[r2SCAN+U] Ni5O8 [R-3m]: mean sound velocity (Debye average) = 4.08 km s⁻¹, maximum sound velocity over all directions = 7.90 km s⁻¹, minimum acoustic velocity v_min over all propagation directions = 3.00 km s⁻¹, longitudinal acoustic impedance of the polycrystalline aggregate = 34.9 MRayl, Cahill minimum thermal conductivity κ_min at 300 K = 1.34 W/mK
[r2SCAN+rVV10] PtSSi [P2_13]: mean sound velocity (Debye average) = 3.63 km s⁻¹, maximum sound velocity over all directions = 6.20 km s⁻¹, minimum acoustic velocity v_min over all propagation directions = 2.96 km s⁻¹, longitudinal acoustic impedance of the polycrystalline aggregate = 50.3 MRayl, Cahill minimum thermal conductivity κ_min at 300 K = 0.94 W/mK
[DFT-r2SCAN] HfSnO4 [Cmmm]: mean sound velocity (Debye average) = 3.89 km s⁻¹, maximum sound velocity over all directions = 7.54 km s⁻¹, minimum acoustic velocity v_min over all propagation directions = 2.25 km s⁻¹, longitudinal acoustic impedance of the polycrystalline aggregate = 53.6 MRayl, Cahill minimum thermal conductivity κ_min at 300 K = 1.18 W/mK
[DFT-r2SCAN] tantalum monocarbide [P6_3/mmc]: mean sound velocity (Debye average) = 4.34 km s⁻¹, maximum sound velocity over all directions = 6.66 km s⁻¹, minimum acoustic velocity v_min over all propagation directions = 3.83 km s⁻¹, longitudinal acoustic impedance of the polycrystalline aggregate = 95.8 MRayl, Cahill minimum thermal conductivity κ_min at 300 K = 1.31 W/mK
[r2SCAN+U] BCu3K4O5 [P2_1/m]: mean sound velocity (Debye average) = 2.24 km s⁻¹, maximum sound velocity over all directions = 4.74 km s⁻¹, minimum acoustic velocity v_min over all propagation directions = 1.62 km s⁻¹, longitudinal acoustic impedance of the polycrystalline aggregate = 12.4 MRayl, Cahill minimum thermal conductivity κ_min at 300 K = 0.61 W/mK
[r2SCAN+rVV10] BSe3W [R3m]: mean sound velocity (Debye average) = 2.13 km s⁻¹, maximum sound velocity over all directions = 5.44 km s⁻¹, minimum acoustic velocity v_min over all propagation directions = 1.39 km s⁻¹, longitudinal acoustic impedance of the polycrystalline aggregate = 28.2 MRayl, Cahill minimum thermal conductivity κ_min at 300 K = 0.62 W/mK
[r2SCAN+U] NiO5Pd4 [P4_2/m]: mean sound velocity (Debye average) = 2.57 km s⁻¹, maximum sound velocity over all directions = 6.95 km s⁻¹, minimum acoustic velocity v_min over all propagation directions = 1.59 km s⁻¹, longitudinal acoustic impedance of the polycrystalline aggregate = 42.2 MRayl, Cahill minimum thermal conductivity κ_min at 300 K = 0.94 W/mK
[DFT-r2SCAN] Mg3Mn2Mo7N14OZn3 [P3m1]: mean sound velocity (Debye average) = 4.88 km s⁻¹, maximum sound velocity over all directions = 8.56 km s⁻¹, minimum acoustic velocity v_min over all propagation directions = 3.62 km s⁻¹, longitudinal acoustic impedance of the polycrystalline aggregate = 56.6 MRayl, Cahill minimum thermal conductivity κ_min at 300 K = 1.51 W/mK
[DFT-r2SCAN] CMg2N4Sn [P-3m1]: mean sound velocity (Debye average) = 3.16 km s⁻¹, maximum sound velocity over all directions = 9.28 km s⁻¹, minimum acoustic velocity v_min over all propagation directions = 1.47 km s⁻¹, longitudinal acoustic impedance of the polycrystalline aggregate = 30.7 MRayl, Cahill minimum thermal conductivity κ_min at 300 K = 1.22 W/mK
[DFT-r2SCAN] PbPdTi [P-4m2]: mean sound velocity (Debye average) = 2.16 km s⁻¹, maximum sound velocity over all directions = 4.30 km s⁻¹, minimum acoustic velocity v_min over all propagation directions = 1.54 km s⁻¹, longitudinal acoustic impedance of the polycrystalline aggregate = 40.2 MRayl, Cahill minimum thermal conductivity κ_min at 300 K = 0.56 W/mK
[DFT-r2SCAN] Li2O [Fm-3m]: mean sound velocity (Debye average) = 6.62 km s⁻¹, maximum sound velocity over all directions = 10.27 km s⁻¹, minimum acoustic velocity v_min over all propagation directions = 5.54 km s⁻¹, longitudinal acoustic impedance of the polycrystalline aggregate = 19.8 MRayl, Cahill minimum thermal conductivity κ_min at 300 K = 1.84 W/mK
[DFT-r2SCAN] AsLaNiO6 [P6_322]: mean sound velocity (Debye average) = 3.71 km s⁻¹, maximum sound velocity over all directions = 7.11 km s⁻¹, minimum acoustic velocity v_min over all propagation directions = 2.89 km s⁻¹, longitudinal acoustic impedance of the polycrystalline aggregate = 37.7 MRayl, Cahill minimum thermal conductivity κ_min at 300 K = 1.17 W/mK
[DFT-r2SCAN] BeSiO3 [Aem2]: mean sound velocity (Debye average) = 5.52 km s⁻¹, maximum sound velocity over all directions = 9.34 km s⁻¹, minimum acoustic velocity v_min over all propagation directions = 3.82 km s⁻¹, longitudinal acoustic impedance of the polycrystalline aggregate = 22.2 MRayl, Cahill minimum thermal conductivity κ_min at 300 K = 1.54 W/mK
[DFT-r2SCAN] Ir2P10Pt3 [P2_1/c]: mean sound velocity (Debye average) = 4.26 km s⁻¹, maximum sound velocity over all directions = 7.09 km s⁻¹, minimum acoustic velocity v_min over all propagation directions = 3.41 km s⁻¹, longitudinal acoustic impedance of the polycrystalline aggregate = 59.1 MRayl, Cahill minimum thermal conductivity κ_min at 300 K = 1.08 W/mK
[r2SCAN+U] K4MnO14V4Zn [P-4]: mean sound velocity (Debye average) = 2.76 km s⁻¹, maximum sound velocity over all directions = 5.36 km s⁻¹, minimum acoustic velocity v_min over all propagation directions = 2.31 km s⁻¹, longitudinal acoustic impedance of the polycrystalline aggregate = 13.7 MRayl, Cahill minimum thermal conductivity κ_min at 300 K = 0.76 W/mK
[DFT-r2SCAN] GeO5TaTl [Pna2_1]: mean sound velocity (Debye average) = 2.78 km s⁻¹, maximum sound velocity over all directions = 4.69 km s⁻¹, minimum acoustic velocity v_min over all propagation directions = 2.06 km s⁻¹, longitudinal acoustic impedance of the polycrystalline aggregate = 30.4 MRayl, Cahill minimum thermal conductivity κ_min at 300 K = 0.77 W/mK